{"compound": "Se-site CH substitutional in a freestanding trigonal-prismatic (2H) WSe2 monolayer", "method": "rev-vdW-DF2", "remark": "depends on the cell's size; not checked against measurements", "formation energy when neutral (from graphite, H2 gas and solid Se) [eV]": 1.93}
{"compound": "Ti_Mo–H_ad defect pair in a free-standing trigonal-prismatic (2H) MoTe2 monolayer", "method": "rev-vdW-DF2", "remark": "the same atoms are lower as another defect; a lower bound, as the guest's own compounds aren't counted; not checked against measurements", "neutral formation energy E_form (Mo-rich, hcp Ti reference for Ti, gas-phase H2 reference for H) [eV]": 0.00, "neutral formation energy E_form (Te-rich, hcp Ti reference for Ti, gas-phase H2 reference for H) [eV]": -0.53}
{"compound": "Ni_S in free-standing monolayer 2H-WS2", "method": "r2SCAN+rVV10", "remark": "not checked against measurements", "formation energy when neutral (from fcc Ni and α-S) [eV]": 3.70}
{"compound": "bromine ad-atom on a single freestanding sheet of 2H-phase MoS2", "method": "HSE06", "remark": "not checked against measurements", "E^f[X^0] with μ_Br fixed at bulk elemental Br [eV]": 0.79}